DFT results

DFT (r2SCAN) predicts that B substituting for Si at the Σ3 (111)[1-10] symmetric tilt grain boundary in fluorite NiSi2 (most stable site, one solute atom per 0.88 nm²) has a smallest B-Ni spacing around the B solute of 2.10 angstrom, a smallest B-Si spacing around the B solute of 2.25 angstrom, a Bader charge of solute B of -0.40 e and a boron solute atomic volume from Voronoi analysis of 13.5 Å^3.